Computed values

r²SCAN gives cubic BAs (space group F-43m) a bulk modulus of 141 GPa. Experiment gives it a bulk modulus of 148 GPa (cubic).

r2SCAN+rVV10 gives Sc3AuO (space group Imma) a crystal density of 7.01 g/cm^3, a signed distance to the hull of all other phases (positive above) of -85 meV atom⁻¹, a cohesive energy per atom of 5.67 eV/atom and an electronic DOS g(E_F) of 0.24 per eV per atom.

r²SCAN predicts that WNiB2 (space group Pnma) has a bulk modulus of 326 GPa.

HSE06, on the structure from r2SCAN+rVV10 gives PbSe (space group Cmcm) an optical dielectric constant ε_∞ calculated with HSE06 of 14.60. As measured, PbSe (Fm-3m) has an electronic permittivity of 22.9 (low temperature).